Task: estimate the r2SCAN+rVV10 result for orthorhombic RuY2Li in Amm2, orthorhombic.
Answer: volume per atom 22 Å³ per atom

Q: What does PBEsol give for tetragonal PtIrHo2 in P4/mmm, tetragonal?
A: The ρ is 15.24 g/cm³ and the total density of states (TDOS) at E_F is 0.57 per eV per atom.

Q: What does r2SCAN+rVV10 give for tetragonal LuLiTe2 in I41/amd, tetragonal?
A: The ρ is 6.58 g/cm³, the decomposition energy (negative if stable) is 38 meV atom⁻¹ and the E_coh per atom is 4.21 eV per atom.

Q: What does r2SCAN give for monoclinic ZrNa2O3 in C2/m, monoclinic?
A: The magnetic moment is 0.0 μ_B/atom.

Q: What does r2SCAN+rVV10 give for orthorhombic CaTlBr3 in Cmcm, orthorhombic?
A: The ρ is 5.07 g/cm³, the decomposition energy (negative if stable) is -22 meV atom⁻¹ and the E_coh per atom is 3.59 eV per atom.

Q: What does HSE06 give for monoclinic IrCoCl6 in C2/c, monoclinic?
A: The computed energy gap is 2.4 eV.

Q: What does r2SCAN give for Li6Al2TiO8 in P-1?
A: The E_form is -2.7 eV per atom.

Task: estimate the VASP (PBE) result for OV⁰ in 3C-SiC with cap Ge and side C at (−2, −2, 0)% strain.
Answer: zero-field splitting D 1748 MHz, transverse ZFS E 532 MHz, a_iso(¹³C) at C1 46.6 MHz and ¹³C hyperfine dipole–dipole term b at the C1 position 29.3 MHz

Q: What does our DFT code (LDA) give for Ca on 2-plane CdS on InP(110)?
A: The n-type barrier height φ_Bn is 0.469 eV, the log10 of the midgap density of states is 13.96 per eV and cm², the work of separation is 1.41 J/m2 and the Fermi-level pinning slope S is 0.22.

Q: What does r2SCAN give for tetragonal NiLa2C2 in I4/mmm, tetragonal?
A: The volume per atom is 19 Å³ per atom.

Task: estimate the VASP (PBEsol, Makov-Payne) result for fourfold vacancy beside Sn and La in HfO2 at Δμ(O) = −1 eV.
Answer: first-electron trap depth 1.77 eV, relaxation energy for the first trapped electron 1.39 eV and U_eff -0.481 eV

Q: What does PySCF (PBE-D3) give for the (CH3)(SiH3)PH molecule on a silicon–germanium surface dimer of (100)-oriented silicon strained by +2%?
A: The molecular adsorption energy (positive if bound) is 1.51 eV, the H-shift barrier is 0.493 eV, the binding energy for dissociative chemisorption is 2.35 eV and the energy release on dissociation of the adsorbed molecule is 0.841 eV.

Task: estimate the r2SCAN+rVV10 result for a (001)-oriented monoclinic PdCsSi surface in C2/m, monoclinic.
Answer: workfunction 1.7 eV

Task: estimate the PBE result for cubic YB6 in Pm-3m, cubic.
Answer: volume per atom 10 Å³ per atom

Task: estimate the r2SCAN+rVV10 result for a (01-12)-oriented trigonal BaK2Po2 surface in P-3m1, trigonal.
Answer: γ_surf 0.3 J/m2

Q: What does HSE06 give for tetragonal ordered CeNBr0.5Cl0.5 in P4mm, tetragonal?
A: The volume per atom is 21 Å³ per atom.